Simulation summary

the aqueous reaction H3PO4 + H6O10Si6 (SMILES O[Si]12O[SiH]3O[SiH]4O[SiH](O3)O[SiH](O[SiH](O4)O1)O2) → H9O14PSi6 (SMILES O=P(O)(O)O[Si]1(O)O[SiH]2O[SiH]3O[SiH](O)O[SiH](O3)O[SiH](O2)O1) (undissociated molecules at 1 mol/L in pure water, no explicit solvent) was studied in PBE0-D3(BJ)/SMD//B3LYP-D4 (remark: checked against only a few measurements), where its Gibbs energy of reaction at 25 °C equals 17.5 kJ/mol.

Within DFT-r2SCAN, B-doped wurtzite AlN with B on 16.7% of cation sites ((0001) film at -2% biaxial strain, one quasi-random Al40B8N48 cell, uniform polarization reversal through the layered hexagonal structure) (remark: the same calculation in r2SCAN+rVV10 missed its lab check; real films switch at far lower fields) is found to have an intrinsic coercive field from the path's steepest slope (forward) of 44.0 MV/cm and an intrinsic coercive field from the path's steepest slope (backward) of 44.0 MV/cm.

bilayer SnSe2 (antiparallel, AbC AcB stacking) (sites lettered from the bottom, anions in capitals, doped by two symmetric gates, carriers at 300 K, atoms held fixed) was studied in DFT (LDA) (remark: not checked against measurements), where its share of the carriers on layer 1 from the bottom with 3×10¹³ holes per cm² equals 0.57, its share of the carriers on layer 2 from the bottom with 3×10¹³ holes per cm² equals 0.43, its share of the carriers on layer 1 from the bottom with 1×10¹³ holes per cm² equals 0.59, its share of the carriers on layer 2 from the bottom with 1×10¹³ holes per cm² equals 0.41, its share of the carriers on layer 1 from the bottom with 0.3×10¹³ holes per cm² equals 0.60 and its share of the carriers on layer 2 from the bottom with 0.3×10¹³ holes per cm² equals 0.40.

Within r2SCAN-D4//ωB97X-D3(BJ), e + HfH2Cl2 → H + HfHCl2+ + 2e (dissociative ionization, gas phase) (remark: not checked against measurements) is found to have a thermochemical threshold energy at 0 K of 10.79 eV.

WPt2 (space group Immm) (axes a < b < c) was studied in r2SCAN + Boltzmann transport with electron-phonon scattering (remark: this method missed its lab check on Hall coefficients for a constant mean free path; so anisotropic that a polycrystal's value can lie far from the mean), where its ordinary weak-field Hall coefficient at 295 K (negative if electron-like) (field along a) equals 4.26 ×10⁻¹⁰ m³/C, its ordinary weak-field Hall coefficient at 295 K (negative if electron-like) (field along b) equals 2.38 ×10⁻¹⁰ m³/C, its ordinary weak-field Hall coefficient at 295 K (negative if electron-like) (field along c) equals 3.64 ×10⁻¹⁰ m³/C, its ordinary weak-field Hall coefficient at 295 K (negative if electron-like) (averaged over directions) equals 3.43 ×10⁻¹⁰ m³/C and its phonon-limited Hall mobility at 295 K (from the means over directions) equals 21 cm²/(V s).

the gas-phase dissociative electron attachment e⁻ + SiMeCl3 → SiMeCl2 + Cl⁻ was studied in r2SCAN-D4//ωB97X-D3(BJ) (remark: not checked against measurements), where its thermochemical threshold energy at 0 K equals 1.11 eV.

a free pair of neutral helium and yttrium atoms (lowest electronic state found, relative to the separate atoms) was studied in scalar-relativistic Hartree-Fock (remark: not checked against measurements), where its interaction energy (0.07 Å apart) equals 9328.8 eV, its interaction energy (0.1 Å apart) equals 5463.4 eV, its interaction energy (0.125 Å apart) equals 3794.6 eV, its interaction energy (0.15 Å apart) equals 2752.6 eV, its interaction energy (0.2 Å apart) equals 1592.9 eV and its interaction energy (0.25 Å apart) equals 1021.8 eV.

V_O defect in amorphous Ga-Zn oxide, Ga/Zn = 1/2 (mean over samples) was studied in HSE06 + transition-state theory with r2SCAN prefactors (remark: a learned potential made the glass; not checked against measurements), where its activation energy of the defect's diffusivity (charge +2, 100 to 400 °C) equals 1.53 eV.

Ta_Al in Al7BN8 (space group Cm) (an ordered alloy, on the 4b site with 4 N neighbours at a mean 1.90 Å) was studied in r2SCAN with HSE06 band edges (remark: a further charge may be stable), where its highest stable charge equals 2 e.

Within B2GP-PLYP-D3(BJ)//ωB97X-D3(BJ), the gas-phase dissociation GaMe2(NSi2H6) → GaMe(NSi2H6) + CH3 (remark: not checked against measurements) is found to have a bond dissociation energy at 0 K of 3.20 eV.

Within r2SCAN-D4//ωB97X-D3(BJ), the gas-phase dissociative electron attachment e⁻ + Si(GeH3)(OMe)3 → Si(OMe)3⁻ + GeH3 (remark: not checked against measurements) is found to have a thermochemical threshold energy at 0 K of 1.86 eV.

The band of the bend of NH bonded to two Si (the higher in wavenumber of 2 such; 3 modes per cell) at the reacting site after the step N-H* + SiH2I2 → N-SiH2I* + HI on β-Si3N4(0001) with 6.0 NH2 and 6.0 NH per nm² (1.5 nm² cell) was studied in DFT-PBEsol (remark: such values missed their lab check in r2SCAN+rVV10; the product may have lower forms), where its harmonic wavenumber (intensity-weighted mean) equals 1170 cm-1.

Within DFT-HSE06, H_i in zinc-blende AlP is found to have a distance from the H atom to its nearest neighbour, P (charge +1) of 1.43 Å and a distance from the H atom to its nearest neighbour, Al (charge -1) of 1.90 Å.

The etch step (*Si)(*SiH)SiCl2 + HCl(g) → (*SiH)SiCl3 + *SiH (HCl breaking the Si-Si back bond; once the site has reacted with 1 HCl) on Si(110), with one H on each top Si atom (1.25 nm² cell) was studied in r2SCAN+rVV10, where its Si-Cl distance at the transition state (a bond that the reaction forms) equals 3.23 Å, its Si-H distance at the transition state (a bond that the reaction forms) equals 2.50 Å, its Cl-H distance at the transition state (a bond that the reaction breaks) equals 1.33 Å and its Si-Si distance at the transition state (a bond that the reaction breaks) equals 4.26 Å.

Within ωB97M-V//ωB97X-D3(BJ), gaseous MoO2Br2 (name: dibromodioxomolybdenum) is found to have a change in the cation's energy on relaxing from the neutral's geometry of -0.35 eV and a change in the anion's energy on relaxing from the neutral's geometry of -0.58 eV.

Within DFT (LDA), an antiparallel bilayer of BN in Ab Ba stacking (sites lettered from the bottom, anions in capitals) (remark: not checked against measurements) is found to have an interlayer spacing between the facing atomic planes of 3.247 Å, an interlayer shear mode of rigid layers of 34.4 cm-1 and an interlayer breathing mode of rigid layers of 80.6 cm-1.

Within CCSD(T)//ωB97X-D3(BJ), dissociative electron attachment to gas-phase PHF yielding PH⁻ + F (remark: not checked against measurements) is found to have a thermochemical threshold energy at 0 K of 3.67 eV.

Within r2SCAN-D4/SMD//B3LYP-D4, the aqueous-phase Si-Si bond-breaking reaction of OH⁻ with Si(OSiH3)(SiH3)2-SiH3 (a model compound for silicon underneath its native oxide layer) (3 further explicit waters, etchant at 1 mol/L, associative path) (remark: this method missed its lab check; the change with temperature is unreliable; rough, as its top isn't a saddle) is found to have a log10 of the Eyring rate per bond in s⁻¹ (80 °C, 1 mol/L of etchant) of 5.9.

Within r2SCAN with HSE06 band edges, H_Se in zinc-blende ZnSe (space group F-43m) (remark: the host's gap may be too narrow; this method missed its lab check) is found to have a transition level above valence band (+1/-1) of 1.94 eV and a transition level below conduction band (+1/-1) of 0.48 eV.

W_Zr in baddeleyite (ZrO2) (net spin 1 μB at charge +1 and 2 μB at charge 0) was studied in DD-r2SCAN (remark: such barriers missed their lab check, and real ones can be far lower), where its Marcus capture barrier (electron capture at charge +1) equals 0.37 eV.

Within B3LYP-D4/C-PCM, the first intermediate in the aqueous cleavage of the Ge-S bond of Ge(OH)3-SGeH3 (a cluster model of sulfur-passivated germanium) by H2O2 (keeping its O-O bond) (3 further explicit waters, etchant at 1 mol/L, associative path; at this point: adduct) is found to have a Ge-S distance (bond to the leaving group) of 2.249 Å.

Cu3Au-type Ir3Hf (r2SCAN structure) was studied in DFT-r2SCAN, where its ballistic conductance per area (across the (001) plane) equals 0.905 ×10¹⁵ S/m², its ballistic conductance per area (across the (110) plane) equals 0.874 ×10¹⁵ S/m² and its ballistic conductance per area (across the (111) plane) equals 0.882 ×10¹⁵ S/m².

CoI2 adsorbed on Al/Co-terminated CoAl(110) was studied in detailed balance with unit sticking on RPBE//rev-vdW-DF2 (remark: the same calculation in rev-vdW-DF2 missed its lab check on binding energies), where its log10 of the desorption rate constant in s⁻¹ (200 °C) equals -9.2, its log10 of the desorption rate constant in s⁻¹ (300 °C) equals -4.6 and its log10 of the desorption rate constant in s⁻¹ (400 °C) equals -1.3.

the aqueous cleavage of the Ge-O bond of Ge(OH)3-OSiH3 (a cluster model of SiGe's oxide) by two HF (3 further explicit waters, etchant at 1 mol/L, its parts already together, an alternative to the lowest path found, associative path) was studied in ωB97M-V/SMD//B3LYP-D4 (remark: this method missed its lab check), where its Gibbs energy barrier at 25 °C (largest rise from the reactants or any minimum reached first) equals 40.1 kJ/mol.